Computed values

r2SCAN on HSE06 geometries run on ordered Hf0.5Zr0.5O2 in Pc, defect pair of Y on the Hf site and F on the O site, polar orthorhombic phase, Hf and Zr in alternate (001) planes, charge -1, spin 1/2, on the O site with 1 Hf and 2 Zr at a mean 2.11 Å, about C1 symmetry, nucleus: O with 2 Zr at 2.14 to 2.17 Å and 2 Hf at 2.14 to 2.19 Å, 2.17 Å from the atom with the most spin (remark: this charge is never the stable one) finished: ¹⁷O quadrupole coupling constant = -0.80 MHz, Voronoi spin population of the atom = 0.082 electrons
r2SCAN on HSE06 geometries run on monoclinic ZrO2 in P21/c, Ba on Zr's site, charge -1, spin 1/2, about C1 symmetry, nucleus: O with 1 O at 2.05 Å and 4 Zr at 2.14 to 2.74 Å, with the most spin (remark: this charge is never the stable one) finished: ¹⁷O quadrupole coupling constant = -7.06 MHz, Voronoi spin population of the atom = 0.499 electrons
DFT-HSE06 run on ZrSiO4 in I41/amd, N on O's site next to P on Si's site, charge -1, spin 1/2, about C1 symmetry, nucleus: O with 1 Si at 1.61 Å and 2 Zr at 2.19 to 2.21 Å, 2.21 Å from the atom with the most spin (remark: this charge is never the stable one; the sign means little, as η is near 1) finished: ¹⁷O quadrupole coupling constant = -2.71 MHz, η = 0.93
r2SCAN on HSE06 geometries run on monoclinic hafnium oxide, defect pair of Sc on the Hf site and Sc on the Hf site, charge -1, spin 1/2, about C1 symmetry, nucleus: O with 2 Hf at 2.02 to 2.11 Å and 1 Sc at 2.06 Å, 2.77 Å from the atom with the most spin (remark: this charge is never the stable one) finished: ¹⁷O quadrupole coupling constant = 0.80 MHz, Voronoi spin population of the atom = 0.044 electrons
r2SCAN on HSE06 geometries run on quartz (silica) in P3221, defect pair of Zr on the Si site and As on the Si site, charge 0, spin 1/2, about C1 symmetry, nucleus: O with 2 Si at 1.62 to 1.63 Å, 4.22 Å from the atom with the most spin (remark: this charge is never the stable one) finished: ¹⁷O quadrupole coupling constant = -4.90 MHz, Voronoi spin population of the atom = 0.016 electrons
DFT-HSE06 run on zircon-type hafnium silicate, Ge on the Hf site, charge +1, spin 1/2, about C1 symmetry, nucleus: O with 1 Si at 1.68 Å, 1 Ge at 1.93 Å and 1 Hf at 2.37 Å, 2.62 Å from the atom with the most spin (remark: the sign means little, as η is near 1) finished: ¹⁷O quadrupole coupling constant = -6.25 MHz, η = 0.96
r2SCAN on HSE06 geometries run on hexagonal La2O3 in P-3m1, Si on La's site next to interstitial O, charge 0, spin 1/2, about C1 symmetry, nucleus: O with 1 Si at 1.66 Å and 3 La at 2.63 to 2.79 Å, 4.63 Å from the atom with the most spin (remark: this charge is never the stable one) finished: ¹⁷O quadrupole coupling constant = -3.05 MHz, Voronoi spin population of the atom = 0.022 electrons
r2SCAN on HSE06 geometries run on anatase titanium dioxide in I41/amd, defect pair of Mg on the Ti site and F on the O site, charge 0, spin 1/2, about C2v symmetry, nucleus: O with 2 Ti at 2.07 Å and 1 Mg at 2.17 Å, with the most spin (remark: this charge is never the stable one) finished: ¹⁷O quadrupole coupling constant = -13.8 MHz, Voronoi spin population of the atom = 0.841 electrons